H-precovered InN(000$\bar{1}$), reaction AlCH3(g) → AlCH3* (adsorption of a growth species), three-quarters of the surface atoms H-terminated, A = 1.30 nm² per cell | RPBE//r2SCAN+rVV10 (remark: not checked against measurements; a bond of the slab itself opens) | E$_{ad}$ (< 0 for a bound adsorbate): -2.02 eV
atomic C on the Ni/Si-terminated NiSi(010) surface, axes b < a < c, 1.7 C atoms/nm², most stable site | rev-vdW-DF2 (remark: this method missed its lab check on pure metals) | C adatom binding energy (gas reference: CH$_4$ − 2 H$_2$, exothermic negative): 1.76 eV
one Ne atom on free-standing monolayer 1H-MoS2 with a hole of one ring (three Mo and three S columns) | r2SCAN+rVV10 (remark: r2SCAN+rVV10 missed its lab check on the few such cases measured; the empty sheet may be in a higher spin state) | physisorption energy E$_{phys}$ (negative if exothermic): -0.124 eV
O* on Si/Ti-terminated Ti$_5$Si$_3$(0001), 2.1 oxygen atoms per square nanometre, energetically most favourable site | rev-vdW-DF2 (remark: this method missed its lab check on pure metals) | adsorption energy of O relative to H$_2$O(g) − H$_2$(g) (negative = exothermic): -3.20 eV